DFT results

[r2SCAN] Sr2Nb2O7 in Cmc21, -4.5% biaxial strain in the (001) plane: electron effective mass = 1.76 m0
[PET-OMAD-S (machine-learned potential)] Sc2PdSi2 in C2/m, +2.4% uniaxial strain along [001]: strain-induced change in total energy = 4.327 meV atom⁻¹, uniaxial stress σ (positive in tension) = 3.354 GPa